## ordered Si0.75Ge0.25O2 [C2], strained +3.38% in shear between [010] and [001]
GGA-PBEsol results
mean distance to the nearest neighbour: 1.632 Å
shortest distance from Si to its first shell of neighbours: 1.616 Å
longest distance from Si to its first shell of neighbours: 1.634 Å

## CsK3Se6 [Cm], on the lattice of CsRb3Se6
GGA-PBEsol results
mean distance to the nearest neighbour: 2.810 Å
mean distance from the K site to its first shell of neighbours: 3.519 Å

## strontium cadmium antimonide SrCd2Sb2 [P-3m1], lattice parameters set to SrMg2Sb2 values
GGA-PBE results
mean distance to the nearest neighbour: 2.991 Å
mean distance from the Cd site to its 4 nearest neighbours: 2.926 Å

## dilead molybdate (Pb2MoO5) [C2/m], under uniaxial strain of +3% in the [100] direction, other dimensions fixed
GGA-PBEsol results
mean distance to the nearest neighbour: 1.972 Å
shortest distance from O to its first shell of neighbours: 1.766 Å
longest distance from O to its first shell of neighbours: 2.310 Å